| compound | space group | functional | shear modulus [GPa] | Young's modulus [GPa] |
|---|---|---|---|---|
| Ti2Si3Se | No. 63 | r2SCAN | 87 | 207 |
| TiSi15C16 | No. 217 | r2SCAN | 178 | 422 |
| FeCrO5P | No. 62 | r²SCAN+U | 79 | 203 |
| Bi4TlK5Se2S8 | No. 166 | r²SCAN+rVV10 | 23 | 59 |
| AlCs6Sb3 | No. 11 | r²SCAN+rVV10 | 9 | 23 |
| ScLuAs2 | No. 166 | r2SCAN | 62 | 151 |
| Ti12Co13ZnAl33 | P4/mmm | r2SCAN | 99 | 242 |
| Be4Zn3O7 | No. 36 | r2SCAN | 90 | 234 |